Relaxed structures from a DFT study of an NbOI2-type monolayer of NbOI2; at +2% strain along the halogen-bridged axis with the other axis held

They can include metastable forms, forms that only their symmetry keeps from distorting, and reference structures, such as a clean host or a free molecule. Many lattices were held, and may come from another functional.

A free-standing sheet (4 I, 2 Nb and 2 O atoms), relaxed in r2SCAN+rVV10:
8
Lattice="3.8938 0 0 0 7.6614 0 0 0 19" pbc="T T F"
I 0.05 0 7.219
I 0.05 3.831 7.64
Nb 0.05 1.589 9.5
O 1.996 1.617 9.5
O 1.996 6.044 9.5
Nb 0.05 6.073 9.5
I 0.05 3.831 11.36
I 0.05 0 11.781

A free-standing sheet (4 I, 2 Nb and 2 O atoms), relaxed in r2SCAN+rVV10:
8
Lattice="3.8938 0 0 0 7.6614 0 0 0 19" pbc="T T F"
I 0.022 0 7.254
I 0.008 3.831 7.675
Nb 0.137 1.589 9.533
O 1.978 1.618 9.533
O 1.978 6.043 9.533
Nb 0.137 6.072 9.533
I 0.008 3.831 11.391
I 0.022 0 11.812

A free-standing sheet (4 I, 2 Nb and 2 O atoms), relaxed in r2SCAN+rVV10:
8
Lattice="3.8938 0 0 0 7.6614 0 0 0 19" pbc="T T F"
I 0.05 0 7.219
I 0.05 3.831 7.644
O 1.999 1.61 9.5
Nb 3.845 1.588 9.5
Nb 0.148 6.074 9.5
O 1.994 6.052 9.5
I 0.05 3.831 11.356
I 0.05 0 11.781

A free-standing sheet (4 I, 2 Nb and 2 O atoms), relaxed in r2SCAN+rVV10 while held at one point of the path of reversal:
8
Lattice="3.8938 0 0 0 7.6614 0 0 0 19" pbc="T T F"
I 0.05 0 7.252
I 0.05 3.831 7.676
O 1.999 1.61 9.533
Nb 3.845 1.588 9.533
Nb 0.148 6.074 9.533
O 1.994 6.052 9.533
I 0.05 3.831 11.389
I 0.05 0 11.814

A free-standing sheet (4 I, 2 Nb and 2 O atoms), relaxed in r2SCAN:
8
Lattice="3.9155 0 0 0 7.701 0 0 0 19" pbc="T T F"
I 0.05 0 7.223
I 0.05 3.85 7.642
Nb 0.05 1.598 9.5
O 2.008 1.625 9.5
Nb 0.05 6.103 9.5
O 2.008 6.076 9.5
I 0.05 3.85 11.358
I 0.05 0 11.777

A free-standing sheet (4 I, 2 Nb and 2 O atoms), relaxed in r2SCAN:
8
Lattice="3.9155 0 0 0 7.701 0 0 0 19" pbc="T T F"
I 0.017 0 7.258
I 0.001 3.85 7.677
Nb 0.156 1.598 9.533
O 1.982 1.627 9.533
Nb 0.156 6.102 9.533
O 1.982 6.074 9.532
I 0.001 3.851 11.388
I 0.017 0 11.808

A free-standing sheet (4 I, 2 Nb and 2 O atoms), relaxed in r2SCAN:
8
Lattice="3.9155 0 0 0 7.701 0 0 0 19" pbc="T T F"
I 0.05 0 7.221
I 0.05 3.85 7.647
O 2.015 1.614 9.5
Nb 3.845 1.596 9.5
Nb 0.17 6.105 9.5
O 2 6.087 9.5
I 0.05 3.85 11.353
I 0.05 0 11.779

A free-standing sheet (4 I, 2 Nb and 2 O atoms), relaxed in r2SCAN while held at one point of the path of reversal:
8
Lattice="3.9155 0 0 0 7.701 0 0 0 19" pbc="T T F"
I 0.05 0 7.254
I 0.05 3.851 7.68
O 2.015 1.614 9.533
Nb 3.845 1.596 9.533
Nb 0.17 6.105 9.533
O 2 6.087 9.533
I 0.05 3.85 11.386
I 0.05 0 11.811

A free-standing sheet (4 I, 2 Nb and 2 O atoms), relaxed in PBEsol:
8
Lattice="3.8598 0 0 0 7.6158 0 0 0 19" pbc="T T F"
I 0.049 0 7.241
I 0.049 3.808 7.663
Nb 0.025 1.585 9.5
O 1.978 1.62 9.5
Nb 0.073 6.031 9.5
O 1.98 5.996 9.5
I 0.049 3.808 11.337
I 0.049 0 11.759

A free-standing sheet (4 I, 2 Nb and 2 O atoms), relaxed in PBEsol while held at one point of the path of reversal:
8
Lattice="3.8598 0 0 0 7.6158 0 0 0 19" pbc="T T F"
I 0.049 0 7.274
I 0.049 3.808 7.695
Nb 0.072 1.584 9.533
O 1.98 1.621 9.532
Nb 0.026 6.03 9.533
O 1.978 5.996 9.533
I 0.049 3.808 11.37
I 0.049 0 11.792

A free-standing sheet (4 I, 2 Nb and 2 O atoms), relaxed in LDA:
8
Lattice="3.8337 0 0 0 7.5503 0 0 0 19" pbc="T T F"
I 0.049 0 7.252
I 0.049 3.775 7.671
Nb 0.049 1.572 9.5
O 1.966 1.61 9.5
O 1.966 5.94 9.5
Nb 0.049 5.978 9.5
I 0.049 3.775 11.329
I 0.049 0 11.748
